Calculated properties

A surface Mo atom (bonded to H, O and 10 Mo, and to As of the adsorbate; 1.1 Å below the adsorbate-free surface's top heavy atom; one of 2 alike) beside reacted AsH3 (split into AsH (on Mo) and 2 × H (on Mo)) on Mo(110), with half a layer of O in threefold hollows (2×1) (coverage 0.89 per nm²) was studied in r2SCAN on r2SCAN+rVV10 geometries (remark: other products may be lower), where its Bader effective charge of molybdenum in the ground state equals 0.59 e and its Q_Bader of Mo (final state, incl. core-hole charge) equals 0.11 e.